Calculated properties

Q: What does transition-state theory on optB88-vdW//r2SCAN+rVV10 give for the reaction [C2H5O]* + MoOCl4 → Cl* + [C2H5O]MoOCl3 at a full inhibitor layer of ethanol (bound by EtOH + OH* → C2H5O* + H2O; 5.4 per nm²), less one molecule per cell, on amorphous Al2O3 with 7.2 OH per 100 Å² of surface (1.11 nm² periodic slab, gas held at 10 Pa) (remark: not checked against measurements; in the adsorbed product the ligand only bridges to the surface; one patch of a glass that a learned potential made; the slab has a lower form; with estimated vibrations)?
A: The Ea,des of the gaseous product at 400 °C (Arrhenius) is 1.25 eV and the log10 k in s⁻¹ for the product desorption step at 400 °C is 9.5.

Task: estimate the transition-state theory on rev-vdW-DF2//r2SCAN+rVV10 result for the reaction Ru(chd)(CO)3 → Ru(chd)(CO)2* + CO (Ru(chd)(CO)3 = tricarbonyl(1,3-cyclohexadiene)ruthenium) on amorphous SiO2 with 4.1 OH per 100 Å² of surface (1.45 nm² periodic slab, gas held at 10 Pa) (remark: not checked against measurements; one patch of a glass that a learned potential made; the slab has a lower form; with estimated vibrations).
Answer: Ea,des of the gaseous product at 250 °C (Arrhenius) 0.08 eV and log10 k in s⁻¹ for the product desorption step at 250 °C 12.7

Q: What does transition-state theory on rev-vdW-DF2//r2SCAN+rVV10 give for the reaction O-H* + APTES → O-Si(OEt)2(C3H8N)* + EtOH (APTES = (3-aminopropyl)triethoxysilane) on amorphous HfO2 with 6.7 OH per nm² (1.19 nm² cell, gas at 10 Pa) (remark: not checked against measurements; one patch of a glass that a learned potential made; with estimated vibrations)?
A: The Ea,des of the gaseous product at 250 °C (Arrhenius) is 0.53 eV and the log10 k in s⁻¹ for the product desorption step at 250 °C is 11.2.

Task: estimate the transition-state theory on rev-vdW-DF2//r2SCAN+rVV10 result for the reaction N-H* + HfCp2Me2 → N-Hf(C5H5)2Me* + CH4 (HfCp2Me2 = bis(cyclopentadienyl)dimethylhafnium) on AlN(0001), with NH2 on three in four of the top Al atoms and NH3 on the rest (1.00 nm² cell, gas at 10 Pa) (remark: not checked against measurements; the polar slab has an unscreened field; with estimated vibrations).
Answer: Ea,des of the gaseous product at 250 °C (Arrhenius) 0.19 eV and log10 k in s⁻¹ for the product desorption step at 250 °C 12.3

Task: estimate the transition-state theory on rev-vdW-DF2//r2SCAN+rVV10 result for the reaction NH2* + triazole → C2H2N3* + NH3 (triazole = 1,2,4-triazole) on amorphous Si3N4 with 4.3 NH2 and 4.3 NH per nm² (1.16 nm² cell, gas at 10 Pa) (remark: not checked against measurements; its edge-sharing tetrahedra may be unusually reactive; one patch of a glass that a learned potential made; the slab has a lower form).
Answer: Ea,des of the gaseous product at 250 °C (Arrhenius) 0.31 eV and log10 k in s⁻¹ for the product desorption step at 250 °C 11.8

Q: What does transition-state theory on optB88-vdW//r2SCAN+rVV10 give for the reaction C4H11OSi* + H2 → SiMe3(OMe) + H* at a full inhibitor layer of methoxytrimethylsilane (bound by SiMe3(OMe) → SiC4H11O* + ½ H2; 2.6 per nm²) on clean (110) surface of molybdenum (1.54 nm² periodic slab, gas held at 10 Pa) (remark: r2SCAN+rVV10 missed its lab check on layers' densities and losses)?
A: The Ea,des of the gaseous product at 250 °C (Arrhenius) is 0.87 eV and the log10 k in s⁻¹ for the product desorption step at 250 °C is 9.7.

Task: estimate the transition-state theory on rev-vdW-DF2//r2SCAN+rVV10 result for the reaction Mo(CO)6 → Mo(CO)5* + CO on amorphous Ta2O5 with 4.7 OH per 100 Å² of surface (1.27 nm² periodic slab, gas held at 10 Pa) (remark: not checked against measurements; one patch of a glass that a learned potential made; the slab has a lower form).
Answer: Ea,des of the gaseous product at 250 °C (Arrhenius) 0.17 eV and log10 k in s⁻¹ for the product desorption step at 250 °C 12.6

Task: estimate the transition-state theory on HSE06-D3(BJ)//r2SCAN+rVV10 result for the reaction C6H6N* + H2O → aniline + OH* at a full inhibitor layer of aniline (bound by aniline + OH* → C6H6N* + H2O; 3.6 per nm²) on wurtzite-type CoO(0001) surface with a bridging OH coverage of 5.7 nm⁻² (model of the native oxide of Co) (1.40 nm² periodic slab, gas held at 10 Pa) (remark: r2SCAN+rVV10 missed its lab check on layers' densities and losses).
Answer: Ea,des of the gaseous product at 250 °C (Arrhenius) 0.89 eV, log10 k in s⁻¹ for the product desorption step at 250 °C 10.1 and log10 of the reaction probability at 250 °C -2.3

Task: estimate the transition-state theory on rev-vdW-DF2//r2SCAN+rVV10 result for the reaction C3H9OSi* + H2 → C3H10OSi + H* at a full inhibitor layer of (dimethylamino)trimethylsilane (bound by SiMe3(NMe2) + H* → SiC3H9* + C2H7N; 3.0 per nm²) on hydroxylated monoclinic ZrO2(-111), with 4.5 bridging OH per nm² (1.33 nm² cell, gas at 10 Pa) (remark: r2SCAN+rVV10 missed its lab check on layers' densities and losses).
Answer: Ea,des of the gaseous product at 250 °C (Arrhenius) 0.85 eV and log10 k in s⁻¹ for the product desorption step at 250 °C 9.8

Task: estimate the transition-state theory on r2SCAN+rVV10 result for the reaction C4H4N* + H2O → pyrrole + OH* at a full inhibitor layer of pyrrole (bound by pyrrole → C4H4N* + ½ H2; 4.0 per nm²) on bare Cu(111) (1.48 nm² cell, gas at 10 Pa) (remark: this method missed its lab check on layers' densities and losses; other bonds change too).
Answer: Ea,des of the gaseous product at 250 °C (Arrhenius) 0.99 eV, log10(A_des / s⁻¹) for the gaseous product at 250 °C 18.0 and log10 k in s⁻¹ for the product desorption step at 250 °C 8.5

Q: What does transition-state theory on r2SCAN+rVV10 give for the reaction [C4H9S]* + Ru(tmm)(CO)3 → [C4H9S]Ru(tmm)(CO)2* + CO (Ru(tmm)(CO)3 = tricarbonyl(trimethylenemethane)ruthenium) at a full inhibitor layer of butanethiol (bound by BuSH + OH* → C4H9S* + H2O; 3.8 per nm²), less one molecule per cell, on Ru(0001) surface covered by disordered RuO2 with 3.8 OH/nm² (Ru native-oxide model) (1.57 nm² periodic slab, gas held at 10 Pa) (remark: not checked against measurements; one patch of a glass that a learned potential made; the reference layer relaxed to a lower form; with estimated vibrations)?
A: The Ea,des of the gaseous product at 250 °C (Arrhenius) is 0.26 eV, the log10(A_des / s⁻¹) for the gaseous product at 250 °C is 14.6 and the log10 k in s⁻¹ for the product desorption step at 250 °C is 12.1.

Q: What does transition-state theory on r2SCAN+rVV10 give for the reaction OH* + EtOH → OEt* + H2O (EtOH = ethanol) on TiN(111), with a full layer of O in the places of the next N, and H on one O in three (0.93 nm² cell, gas at 10 Pa) (remark: not checked against measurements)?
A: The Ea,des of the gaseous product at 250 °C (Arrhenius) is 0.57 eV, the log10(A_des / s⁻¹) for the gaseous product at 250 °C is 15.8 and the log10 k in s⁻¹ for the product desorption step at 250 °C is 10.3.

Q: What does transition-state theory on optB88-vdW//r2SCAN+rVV10 give for the reaction OH* + aniline → NHPh* + H2O on amorphous TiO2 with 4.1 OH per 100 Å² of surface (1.46 nm² periodic slab, gas held at 10 Pa) (remark: not checked against measurements; one patch of a glass that a learned potential made)?
A: The Ea,des of the gaseous product at 250 °C (Arrhenius) is 0.65 eV and the log10 k in s⁻¹ for the product desorption step at 250 °C is 9.4.

Q: What does transition-state theory on r2SCAN+rVV10 give for the reaction C5H14NSi* + H2 → SiMe3(NMe2) + H* at a full inhibitor layer of (dimethylamino)trimethylsilane (bound by SiMe3(NMe2) → SiC5H14N* + ½ H2; 1.9 per nm²) on clean (0001) surface of ruthenium (1.57 nm² periodic slab, gas held at 10 Pa) (remark: this method missed its lab check on layers' densities and losses)?
A: The Ea,des of the gaseous product at 250 °C (Arrhenius) is 1.15 eV, the log10(A_des / s⁻¹) for the gaseous product at 250 °C is 18.6 and the log10 k in s⁻¹ for the product desorption step at 250 °C is 7.5.

Task: estimate the transition-state theory on rev-vdW-DF2//r2SCAN+rVV10 result for the reaction O-H* + RuCpEt(CO)2 → O-Ru(C5H5)(CO)2* + C2H6 (RuCpEt(CO)2 = dicarbonyl(cyclopentadienyl)(ethyl)ruthenium) on amorphous WO3 with 4.1 OH/nm² (model of the native oxide on W) (1.46 nm² periodic slab, gas held at 10 Pa) (remark: not checked against measurements; one patch of a glass that a learned potential made).
Answer: Ea,des of the gaseous product at 250 °C (Arrhenius) 0.16 eV and log10 k in s⁻¹ for the product desorption step at 250 °C 12.3

Task: estimate the transition-state theory on optB88-vdW//r2SCAN+rVV10 result for the reaction O-H* + Hf(NMe2)4 → O-Hf(NMe2)3* + HNMe2 (Hf(NMe2)4 = tetrakis(dimethylamido)hafnium) at a full inhibitor layer of butanethiol (bound by BuSH + OH* → C4H9S* + H2O; 4.1 per nm²), less one molecule per cell, on amorphous MoO3 with 4.1 OH per nm² (a model of molybdenum's native oxide) (1.46 nm² cell, gas at 10 Pa) (remark: not checked against measurements; an upper limit; one patch of a glass that a learned potential made; with estimated vibrations).
Answer: Ea,des of the gaseous product at 250 °C (Arrhenius) 1.14 eV, log10 k in s⁻¹ for the product desorption step at 250 °C 7.7 and log10 of the reaction probability at 250 °C 0.0

Task: estimate the transition-state theory on r2SCAN+rVV10 result for the reaction O-H* + MoOF4 → O-MoOF3* + HF on Cu2O(100) with 5.6 bridging OH per 100 Å² (model for the native oxide on copper) (1.43 nm² periodic slab, gas held at 10 Pa) (remark: not checked against measurements).
Answer: Ea,des of the gaseous product at 250 °C (Arrhenius) 0.50 eV, log10(A_des / s⁻¹) for the gaseous product at 250 °C 15.5 and log10 k in s⁻¹ for the product desorption step at 250 °C 10.7